PBE+D3(BJ) run on NbSSe (#187) finished: DOS near EF (about ±0.2 eV) = 0.897 states/eV per atom
vdW-DF-cx run on Pt5SnPb (P4/mmm) finished: DOS near EF (about ±0.2 eV) = 0.289 states/eV per atom